## manganese nickel phosphide MnNiP (Pnma), (010) slab, 5.2 Å film
PBE results
net moment: 1.1 μB per atom

## cadmium zirconium oxide Cd2ZrO4 (I41/amd)
PBE results
lattice constant a: 6.609 Å
lattice constant c: 9.345 Å

## Ga2SeS (P3m1), 2D sheet, 2 layers
PBEsol+D3(BJ) results
remark: doubtful
ionization potential: 5.3 eV

## scandium aluminum nitride ScAlN2 (P-4m2)
PBE results
volume: 13 Å³ per atom